When rhombohedral AlGa2InS6 (R3, rhombohedral) is calculated with revPBE+D3(BJ), the conduction-band effective mass is 0.12 m_0.
We ran r2SCAN+rVV10 on In6Te2Se3S (Cm) and found that its conduction-band effective mass is 0.14 m_0.
We ran PBE on baddeleyite-type TaNO and found that its conduction-band effective mass is 0.84 m_0.
When tetragonal Hf2Ba2N3F3 (P-4m2, tetragonal) is calculated with PBEsol, the conduction-band effective mass is 0.49 m_0.
When monoclinic Ge3Si7 (Cm, monoclinic) (biaxially strained by +2% in the (100) plane, cell otherwise fixed) is calculated with GFN1-xTB (tight binding) (remark: doubtful), the conduction-band effective mass is 0.34 m_0.
We ran LDA on wurtzite BN (uniaxially strained by +2.4% along [1-100], zero transverse strain) and found that its conduction-band effective mass is 0.41 m_0.
We ran r2SCAN on ZnTe and found that its conduction-band effective mass is 0.11 m_0. As measured, it has an electron mass of 0.12 m_e (weighted average over directions).
When ferroelectric LiNbO3 (R3c) is calculated with r2SCAN+D3(BJ) (remark: doubtful), the conduction-band effective mass is 1.13 m_0.